DFT results

* reaction Ni(EtCp)2* + H* → Ni(EtCp)* + EtCpH* on Al-terminated NiAl(100), EtCpH: 1-ethylcyclopentadiene: harmonic transition-state theory on RPBE//rev-vdW-DF2 (remark: the path may rise further; only an estimate, as no saddle converged) log10 of the forward rate constant in s⁻¹ at 200 °C, per site at unit coverages 2.2, log10 of the forward rate constant in s⁻¹ at 300 °C, per site at unit coverages 4.2, log10 of the forward rate constant in s⁻¹ at 400 °C, per site at unit coverages 5.7, log10 of the site-normalized backward rate constant in s⁻¹ at unit coverages, 300 °C -20.2
* hydroxylated alpha-phase Al2O3 (0001) with 15.3 × 10¹⁴ bridging OH groups per cm², C atom (bonded to 3 H and C; one of 3 alike) of intact adsorbed Ta(NtBu)(NMe2)3, surface coverage 0.73 nm⁻²: r2SCAN ΔSCF on r2SCAN+rVV10 geometries (remark: its lab check passed, but had no case like this) C 1s binding energy (referenced to the vacuum level of the adsorbate-free surface, calibrated to one measured line) 288.82 eV
* H interstitial in amorphous In-W-O (In:W = 5:1), S5 (165-atom structural model): HISS + transition-state theory with r2SCAN prefactors (remark: a learned potential made the glass; the activation energy is too high, to judge by measurements on In-Ga-Zn oxides) log10 of the defect diffusion coefficient in cm²/s at 100 °C, with the Fermi level at the CBM and trapping at charge -1 -17.6, log10 of the defect diffusion coefficient in cm²/s at 200 °C, with the Fermi level at the CBM and trapping at charge -1 -13.9, log10 of the defect diffusion coefficient in cm²/s at 300 °C, with the Fermi level at the CBM and trapping at charge -1 -11.5, log10 of the defect diffusion coefficient in cm²/s at 400 °C, with the Fermi level at the CBM and trapping at charge -1 -9.9
* (Zn, O)-codoped rock-salt Al0.67Sc0.33N with 2.08% of the cations replaced by Zn and 2.08% of the anions by O, zero pressure, one Al31Sc16ZnN47O SQS: r²SCAN (remark: the same calculation in r2SCAN+rVV10 missed its lab check) total energy difference with respect to the wurtzite phase 152.2 meV per formula unit
* amorphous phase of In-Ga-Zn-O with 2:1:2 cation stoichiometry, In atom (bonded to 6 O; 2.95 Å from the defect) at interstitial H (charge -1; as a hydroxyl; nearest metals Zn at 2.4 Å, Zn at 2.5 Å, In at 2.7 Å, In at 2.9 Å and In at 3.0 Å): r²SCAN (remark: not checked against measurements; a learned potential made the glass; it may ionize in a larger cell; metals trap two of the electrons, and in HSE06 such forms are almost never as stable as charge +1; includes a lasting rearrangement of the glass; without the cell's charged background, about 0.2 eV higher per unit of positive charge; with the core hole its sign may differ) In 1s binding energy shift without final-state effects, relative to the In average in the defect-free film -0.03 eV, In 1s binding energy shift without final-state effects, relative to the same atom in the absence of the defect -0.10 eV
* Mo (space group Im-3m), ordered alloy with Rh substituting for 1 of 16 Mo atoms, charge-neutral Mo15Rh cell with Pm-3m symmetry: r²SCAN mean lattice parameter ⟨a⟩ (host-cell basis) 3.145 Å
* 3C-SiC (space group F-43m), silver substitutional on silicon (AgSi), 3C polytype, charge 0, spin 3/2, about Td symmetry, nucleus: Si with 4 C at 1.88 to 1.89 Å, 5.34 Å from the atom with the most spin, mean of 12 alike: r2SCAN on HSE06 geometries Voronoi atomic spin population ρ -0.001 electrons
* beta-Ga2O3, rhodium substitutional on gallium (RhGa), charge +2, spin 1, on the Ga site with 6 O at a mean 2.00 Å, about Cs symmetry, nucleus: Ga with 6 O at 1.91 to 2.10 Å, 3.12 Å from the atom with the most spin, mean of 2 alike: PBEsol on HSE06 geometries nuclear quadrupole coupling constant (NQCC) of gallium-69 15.1 MHz, Voronoi atomic spin population ρ -0.002 electrons
* O interstitial near the amorphous Al2O3/amorphous In3GaZn2O8 interface, interface 2, depth 5.0 Å into a-Al2O3, CN(Al) = 2 and CN(O) = 1 for charge 0, CN(Al) = 3 for charge -2: r²SCAN (remark: one site in one model; its depth differs with its charge; the same calculation in HSE06 missed its lab check) defect level (0/-2) above EV of a-In3GaZn2O8 0.78 eV
* TaBr3F2···HF precursor complex on the gas-phase protolysis pathway to TaBr2F3 + HBr, 2S+1 = 1: ωB97X-D3(BJ) r(Ta–Br) of the scissile bond 2.52 Å, MBO of the Ta–Br bond that breaks in the reaction 0.92, r(H–F) of the scissile bond 0.95 Å, MBO of the H–F bond that breaks in the reaction 0.88, d(Ta–F) for the bond formed by the reaction 2.40 Å, Ta–F Mayer BO (bond made in the reaction) 0.24
* amorphous LaAlO3, reaction Al-O + H2O → Al-OH + H-O of one molecule with one Al-O bond, at one 1.71 Å bond picked for a low transition state, with the attacked Al bonded to 4 O, and the leaving O to 1 Al and 2 La at angles of 128° and 130° to the bond: rev-vdW-DF2 on r2SCAN+rVV10 geometries (remark: the same calculation in r2SCAN+rVV10 missed its lab check on reaction energies; a learned potential made the glass; other bonds change too; the search is unsure in glasses with a metal; the attacked bond doesn't fully break; includes a lasting rearrangement of the glass) energy change on reaction, starting from the free gas and the gas-free glass (negative when favoured) -0.58 eV
* SiO2 (amorphous, surface OH: 4.1 nm⁻²), band of the Si-O stretch of OH bonded to Si (mixed with the motion of the slab's own bonds; one mode per cell) at the reacting site before the step O-H* + O-Hf(OMe)3* → (O)2Hf(OMe)2* + MeOH (earlier: Hf(OMe)4 monomer binds at O-H and loses OMe as MeOH), A_cell = 1.5 nm²: r2SCAN+rVV10 (remark: not checked against measurements; one small patch, and a learned potential made the glass) integrated IR absorption intensity per cell, polarised along the surface normal 60 km/mol
* anatase TiO2 (space group I41/amd), Mg on Ti's site next to N on O's site, charge 0, spin 1/2, about Cs symmetry, nucleus: O with 3 Ti at 1.91 to 1.99 Å, 2.69 Å from the atom with the most spin, mean of 2 alike: PBEsol on HSE06 geometries ¹⁷O isotropic hyperfine coupling constant -4.22 MHz, A_dip(¹⁷O) (A∥ = A_iso + 2A_dip) -3.06 MHz, eQV_zz/h at the ¹⁷O nucleus -0.68 MHz, Voronoi atomic spin population ρ 0.019 electrons
* a-InGaZnO4 functionalized with OH at 6.9 groups/nm², Co atom (in a molecule with no bond to the surface; bonded to 7 C) of intact adsorbed CoCp(CO)2, surface coverage 0.86 nm⁻²: PBEsol ΔSCF on r2SCAN+rVV10 geometries (remark: its lab check passed, but had no case like this; one small patch, and a learned potential made the glass; the surface is metastable, as it has a lower form; its calibration, in a metal, may not carry over; less sure for a transition metal in a compound) Co 2p3/2 binding energy (referenced to the vacuum level of the adsorbate-free surface, calibrated to one measured line) 786.05 eV
* Ta in place of one Mo atom 4.6 Å below the Mo/Si-terminated tetragonal MoSi2(110) surface: rev-vdW-DF2 nearest-neighbor Ta–Mo distance 3.22 Å
* an O vacancy near the interface of HfSiO4 on Si(001), 4.0 Å into the amorphous HfSiO4 from interface 1, the upper (001) face of Si against HfSiO4, at a site bonded to 2 Hf + 1 Si: HSE06 (remark: one site in one model; includes a wider rearrangement of the stack; a nearby site is lower; a lower state of another sort isn't counted; the defect moves or rebonds away from this site; not converged with the cell's size; a lower structure may be missing; this method missed its lab check) Hubbard U of the defect level, U_eff, with q = +1 as the middle charge state 0.33 eV
* the aqueous oxidation of the Si-C bond of Si(OH)F2-CH3 (a cluster model of a low-k organosilicate) by H2SO5, 3 further explicit waters, etchant at 1 mol/L, its parts already together, multistep oxidation: ωB97M-V/C-PCM//B3LYP-D4 (remark: this method missed its lab check; probably too high, as this functional overestimates saddles with a long O-O bond) Gibbs energy of the second transition state relative to the separated reactants (C-O forms, Si-C breaks, O-O breaks and 2 H transfers, 25 °C) 160.3 kJ/mol
* Si(100)-(2×1) with one Si–NH2 and one Si–H on every dimer (same-side NH2 ordering along the row), reaction N-H* + Ti(NMe2)4 → N-Ti(NMe2)3* + HNMe2 (first ligand exchange), lateral cell size 1.18 nm²: HSE06-D3(BJ)//r2SCAN+rVV10 (remark: r2SCAN+rVV10 missed its lab check on barriers) E_act (adsorbed reactants → TS) 0.60 eV, energy of the activated complex with the isolated reactants taken as zero -0.14 eV, reverse energy barrier from the product state before desorption 0.52 eV, overall energy barrier including desorption (largest rise from any state to a subsequent one) 0.60 eV
* Hf_Mg-doped MgZnO2 (Pmc2_1, 3.12% of Mg sites, 6.6×10^20 cm^-3), atomically ordered alloy, neutral dopants on a regular lattice, r2SCAN cell of the dopant-free crystal, SOC off: LAK on r2SCAN geometries (remark: the same calculation in HSE06 missed its lab check; the Fermi level is uncertain) Fermi energy referenced to the VBM 3.866 eV, energy upshift ΔE of the fundamental absorption edge 1.022 eV
* Ru (space group P63/mmc), ordered alloy with Mn substituting for 1 of 16 Ru atoms, charge-neutral Ru15Mn cell with P-6m2 symmetry, under [0001] uniaxial tensile stress, remaining stresses zero: r²SCAN separation of the neighboring ruthenium atoms pulled apart most under tensile loading to 0% strain 2.644 Å, separation of the neighboring ruthenium atoms pulled apart most under tensile loading to 1% strain 2.660 Å, separation of the neighboring ruthenium atoms pulled apart most under tensile loading to 2.5% strain 2.685 Å, separation of the neighboring ruthenium atoms pulled apart most under tensile loading to 5% strain 2.730 Å, separation of the neighboring ruthenium atoms pulled apart most under tensile loading to 7.5% strain 2.794 Å, separation of the neighboring ruthenium atoms pulled apart most under tensile loading to 8.8% strain 2.851 Å
* V_O near the a-SiO2/1L-MoS2 interface, 4.5 Å into the amorphous SiO2 from interface 1, total charge 0, reaction: Si-Si + H2 → Si-H + H-Si: HSE06+D3(BJ) (remark: one path at one site in one model; may include a change elsewhere in the stack; not checked against measurements) Ea (forward) 2.69 eV, reverse activation energy 2.83 eV, energy of reaction (final minus initial state) -0.14 eV
* (0001)-oriented cobalt with a clean surface, etch step CH3Cl(g) → CH3 (on 3 Co) + Cl (on 3 Co) (CH3Cl breaking its C-Cl bond), A = 0.84 nm² per surface cell: r2SCAN+rVV10 (remark: the saddle covers only a later part of the step; the saddle may be that of another motion) Bader charge on the reacting C atom in the transition state -0.42 e, Bader charge on the reacting Cl atom in the transition state -0.57 e
* amorphous In-Zn oxide (In:Zn = 1:1), 36 In atoms, defect-free, quenched sample 6: r²SCAN (remark: not checked against measurements; a learned potential made the glass) average initial-state In 1s binding energy shift of the 15 atoms coordinated by 5 O, relative to the average over all In atoms 0.13 eV, average initial-state In 1s binding energy shift of the 19 atoms coordinated by 6 O, relative to the average over all In atoms -0.15 eV
* ZrAl3 (space group I4/mmm), D0_23, relaxed tension along [001]: r²SCAN minimum eigenvalue of the acoustic tensor at 10% tensile strain 53.9 GPa, minimum eigenvalue of the acoustic tensor at 12.5% tensile strain 47.2 GPa
* Al diffusion along the coincidence interface of Rh(111) with O-terminated α-quartz SiO2(0001), matched at 13:4 surface cells, rotated by 13.9°, SiO2 strained by -1.5% and -1.5%: r²SCAN (remark: this method missed its lab check; an idealized interface) substitutional aluminum energy relative to the most stable aluminum state there 0.00 eV
* the reaction CH4* → CH3* + H* on Si-terminated PtSi(011) (axes b < a < c) precovered with 3.8 CH3 per nm², 1.58 nm² cell: optB88-vdW//rev-vdW-DF2 (remark: not checked against measurements) reaction energy at infinite separation of the adsorbed species -0.89 eV
* beta-Si3N4 (space group P63/m), P on Si's site next to P on Si's site, net spin 1 μB at charge +1 and 0 μB at charge 0, in a metastable form at charge +1: r2SCAN + one-dimensional multiphonon theory with HSE06 coupling (remark: it has rearranged away from the named sites; one charge is never the lowest (negative U); from an extrapolated curve; other routes probably dominate; depends on where the coupling is taken; such values missed their lab check badly, and real capture can be far faster) electron capture cross-section σn at 300 K via direct multiphonon emission, defect charge q = +1 before capture 2.2e-20 cm²
* bixbyite In2O3, gallium–zinc complex (GaIn–ZnIn), charge 0, spin 1/2, on the In site with 6 O at a mean 2.18 Å and the In site with 6 O at a mean 2.19 Å, about C1 symmetry, nucleus: O with 1 Ga at 2.12 Å and 2 In at 2.21 to 2.31 Å, with the most spin: DD-PBE0 on HSE06 geometries (remark: a lower, rearranged state exists) ¹⁷O isotropic hyperfine coupling constant -47.0 MHz, A_dip(¹⁷O) (A∥ = A_iso + 2A_dip) -124 MHz, eQV_zz/h at the ¹⁷O nucleus -13.2 MHz, Voronoi atomic spin population ρ 0.837 electrons
* PbZrO3 (space group Pbam), Fe on Pb's site, on the 4g site with 4 O neighbours at a mean 2.50 Å: r2SCAN with HSE06 band edges (remark: less sure for a partly filled d or f shell; the host's gap is unsure; this method missed its lab check) charge-state transition level (+/2+) referenced to the VBM 0.93 eV, charge-state transition level (+/2+) under the CBM 2.92 eV, charge-state transition level (0/+) referenced to the VBM 1.92 eV, charge-state transition level (0/+) under the CBM 1.94 eV, charge-state transition level (-/0) referenced to the VBM 3.08 eV, charge-state transition level (-/0) under the CBM 0.77 eV
* H-terminated Ge(110) (one H per top Ge atom) with 0.7 HF per nm² adsorbed, A = 1.36 nm² per surface cell: r2SCAN+rVV10 (remark: a rebuilt layer, which a real surface needn't reach; from a provisional projection) bond-averaged H-Ge ICOHP for added H atoms with Ge coordination number 1 -5.90 eV, ICOBI-derived mean bond order of H–Ge bonds formed by added H having 1 Ge in the first coordination shell 0.87
* amorphous In-Ga-Zn oxide (In:Ga:Zn = 3:2:1), Ga atom (bonded to 5 O; 2.40 Å from the defect) at interstitial H (charge +1; as a hydroxyl; nearest metals Ga at 2.4 Å, Zn at 2.4 Å, Zn at 2.6 Å, In at 2.6 Å and In at 2.7 Å): LAK on r2SCAN geometries (remark: such values missed their lab check; a learned potential made the glass) ⁷¹Ga quadrupole coupling C_Q (eQV_zz/h) 22.1 MHz
* HCl-loaded (8.1 per nm²) GaN(10-10) with one NH2 bound to each top Ga and one H bound to each top N, removal of one surface atom as NH3(g), A = 0.99 nm² per surface cell: HSE06//r2SCAN+rVV10 (remark: not checked against measurements; an upper bound) removal energy of the most easily removed site found, with surface species providing any ligands 0.37 eV